First-principles data

| crystal | space group | theory | remark | result |
|---|---|---|---|---|
| monoclinic BaSrLa2I10 | C2 | r2SCAN+D3(BJ) | - | hole effective mass (harmonic mean over directions) 0.694 m_e |
| MgHgZnCdTe4 | Cm | BEEF-vdW | - | hole effective mass (harmonic mean over directions) 0.154 m_e |
| trigonal Hf2PtS6 | P-3m1 | TASK | - | hole effective mass (harmonic mean over directions) 1.232 m_e |
| rhombohedral Mg4Se3O5 | R3 | r²SCAN | - | hole effective mass (harmonic mean over directions) 1.612 m_e |
| AuPS2 | Cm | rev-vdW-DF2 | - | hole effective mass (harmonic mean over directions) 0.812 m_e |
| orthorhombic Al5P3As2 | Imm2 | GGA-PBEsol | - | hole effective mass (harmonic mean over directions) 0.329 m_e; Voigt–Reuss–Hill shear modulus 43.25 GPa; Young's modulus E in the Hill approximation 110.1 GPa; Poisson's ratio (Voigt–Reuss–Hill average) 0.273; empirically estimated Vickers hardness 6.530 GPa |
| tetragonal CaSnAs2 | I-42d | AK13 | - | hole effective mass (harmonic mean over directions) 0.830 m_e |
| trigonal CsNaAg2Te2 | P-3m1 | GGA-PBEsol | - | hole effective mass (harmonic mean over directions) 0.150 m_e; Voigt–Reuss–Hill shear modulus 14.95 GPa; Young's modulus E in the Hill approximation 38.26 GPa; elastic stiffness constant C11 72.50 GPa; elastic stiffness constant C12 26.43 GPa |
| half-Heusler TiIrAs | - | GGA-PBEsol | - | hole effective mass (harmonic mean over directions) 0.416 m_e; Voigt–Reuss–Hill shear modulus 65.31 GPa; Young's modulus E in the Hill approximation 175.4 GPa; elastic stiffness constant C11 249.3 GPa; elastic stiffness constant C12 153.9 GPa |
| tetragonal CsRbSr2Bi2 | P4mm | GGA-PBEsol | - | hole effective mass (harmonic mean over directions) 0.718 m_e; Voigt–Reuss–Hill shear modulus 7.05 GPa; Young's modulus E in the Hill approximation 18.27 GPa; elastic stiffness constant C11 28.41 GPa; elastic stiffness constant C12 4.17 GPa |
| monoclinic YClI2 | C2/m | rVV10 | - | hole effective mass (harmonic mean over directions) 0.933 m_e; Voigt–Reuss–Hill shear modulus 4.73 GPa; Young's modulus E in the Hill approximation 12.45 GPa; highest Gamma-point phonon wavenumber of the calculated cell 247.2 cm⁻¹; Poisson's ratio (Voigt–Reuss–Hill average) 0.316 |
| rhombohedral Ga4AlP3As2 | R3m | AM05 | - | hole effective mass (harmonic mean over directions) 0.172 m_e |
| LiFeZrSnO6 | R3 | mBJ | not the ground state; doubtful | hole effective mass (harmonic mean over directions) 2.799 m_e |
| trigonal CsLaSe2 | P-3m1 | r²SCAN | - | hole effective mass (harmonic mean over directions) 0.712 m_e |
| Y2BiSbSe6 | Pm | GGA-PBEsol | - | hole effective mass (harmonic mean over directions) 0.667 m_e; Voigt–Reuss–Hill shear modulus 24.28 GPa; Young's modulus E in the Hill approximation 63.40 GPa; Poisson's ratio (Voigt–Reuss–Hill average) 0.306; polycrystalline P-wave velocity 3.708 km s⁻¹ |
| Ca2Al2Se5 | Ima2 | LDA | doubtful | hole effective mass (harmonic mean over directions) 0.516 m_e |